* La3Mg2Au3Sn (space group Amm2), (010) surface, ending in half a plane of Mg over LaAuSn: r²SCAN work function 3.4 eV
* (0 0 1) Nb₅TiC₅ surface (space group C2/m), NbC termination above NbC and TiC: r²SCAN work function 3.6 eV
* (1 0 0) ordered CaIn₀.₅Ga₀.₅N surface (space group P4mm), half a plane of CaInN termination above CaGaN: r²SCAN work function 3.3 eV
* Y4Sb3 (space group I-43d), (100) surface, ending in half a plane of Sb over 2 Y: r2SCAN+rVV10 work function 3.5 eV